Computed values

Task: estimate the hybrid DFT (HSE06) result for the (001) surface of SrSeO3 in P21/m (18.7 Å film).
Answer: theoretical minimum vertical band gap 5.191 eV